Simulation summary

We ran GW (G₀W₀@LDA) on ordered Sn₀.₅Si₀.₅O₂ [F-43m] and found that its computed minimum direct energy gap is 6.261 eV.
When the Ni-Cu compound Ni₂Cu₃ [C2/m] (+2.4% biaxial strain in the (001) plane, other dimensions held) is calculated with DFT-LDA, the computed band gap is 0.00 eV.
When CaKNbO₆Zr [F-43m] is calculated with WC, the computed minimum direct energy gap is 2.369 eV.
We ran CHGNet 0.3.0 (machine-learned potential) on the silver palladium iron oxide AgPd₂FeO₄ [C2/m] (remark: without LO-TO splitting) and found that its highest optical phonon frequency at Γ is 549 cm⁻¹.
When GaInNSb [R3m] (+0.8% biaxial strain in the (10-10) plane) is calculated with SevenNet-l3i5 (machine-learned potential), the V/N is 22.7 Å³ per atom.
When ordered In₀.₄Ga₀.₂Al₀.₄Sb [R3m] is calculated with DFT (PBE), the V/N is 32.6 Å³ per atom.
When ordered TiSi₀.₅Ge₀.₅ [Pmmm] is calculated with DFT-LDA, the DOS within ~0.2 eV of EF is 0.573 states/eV per atom.
We ran SevenNet-0 (machine-learned potential) on PdNi7 [Pmmm] (-0.75% biaxial strain in the (001) plane) and found that its elastic strain energy is 1.351 meV atom⁻¹ and its average in-plane stress (σxx + σyy)/2 (tensile > 0) is -2.533 GPa.
When the calcium copper germanide CaCu₂Ge₂ [I4/mmm] is calculated with PET-OMat-S (machine-learned potential), the V/N is 17.7 Å³ per atom.
When LaTaO₄ (lanthanum tantalate) [Pmn2₁] is calculated with DFT (PBEsol) (remark: doubtful), the E_f is -3.08 eV per atom.
When NaFeAs (sodium iron arsenide) [P4/nmm] (-3% biaxial strain in the (001) plane) is calculated with DFT (r2SCAN), the net magnetic moment μ is 0.00 μB per atom.
We ran HSE03 on ordered AgIn₀.₅Ga₀.₅O₂ [P-6m2] and found that its computed minimum direct energy gap is 2.233 eV.
We ran DFT (r2SCAN) on ordered Sn₀.₂₅Ge₀.₇₅Te [Cm] (-0.5% biaxial strain in the (001) plane) and found that its V/N is 29.1 Å³ per atom.
When the gold lithium iodide AuLiI₂ [R3m] is calculated with PET-OMat-S (machine-learned potential), the elastic tensor component C44 is 4.86 GPa, the Poisson's ratio (Voigt–Reuss–Hill average) is 0.367, the polycrystalline longitudinal sound velocity is 2.304 km/s, the polycrystalline shear wave velocity is 1.056 km/s and the θD^el is 109.4 K.
When the Lu-Co-Sn compound LuCo₄Sn₂ [P4₂/mnm] is calculated with DFT (PBE), the V/N is 16.2 Å³ per atom.
When alpha-gallium oxide [R-3c] is calculated with DFT (PBE) (remark: doubtful: it includes the strain energy of another functional's geometry), the ΔE (vs. C2/m phase) is -23.44 meV atom⁻¹.
When a sheet of InS (indium monosulfide) is calculated with PBE+D4, the conduction-band effective mass is 0.24 mₑ.
When CuAu-type In₀.₅Ga₀.₅As is calculated with PET-OMAD-S (machine-learned potential), the bulk elastic modulus is 58 GPa.
When ZrNb2N3 [P4/mmm] is calculated with DFT (PBEsol), the V/N is 10.9 Å³ per atom.
When the copper cadmium tin oxide Cu₂CdSnO₄ [C2/m] (-1.2% biaxial strain in the (100) plane) is calculated with DFT (PBEsol), the longest Sn bond length in the first coordination shell is 2.118 angstrom and the out-of-plane strain ε⊥ for the (100) orientation is 0.740 %.
We ran DFT (PBE) on the niobium tungsten molybdenum selenide NbWMo₂Se₈ [P3m1] (at 6 GPa) (remark: doubtful) and found that its DOS within ~0.4 eV of EF is 0.211 states/eV per atom.
When L12 MnNi₃ [Pm-3m] (+2% uniaxial strain along [111]) is calculated with DFT-LDA, the DOS within ~0.2 eV of EF is 1.003 states/eV per atom, the degree of spin polarisation around EF is -11.74 % and the maximum atom-resolved spin moment is 3.467 Bohr magnetons. Measurements on unstrained MnNi3 (Pm-3m) find an ordered moment of 3.18 μB (powder, for Mn, ordered, W = 0.905, neutron diffraction).
When MgZnGa4O8 [F-43m] (-2.4% biaxial strain in the (110) plane) is calculated with DFT (PBE), the density is 5.611 g/cc, the average nearest-neighbour interatomic distance is 1.977 angstrom, the minimum first-shell distance around Mg is 1.957 angstrom, the longest Mg bond length in the first coordination shell is 1.980 angstrom and the out-of-plane strain ε⊥ for the (110) orientation is 1.905 %.
We ran PET-MAD-S 1.6 (machine-learned potential) on MoSTe [F-43m] and found that its V/N is 22.5 Å³ per atom.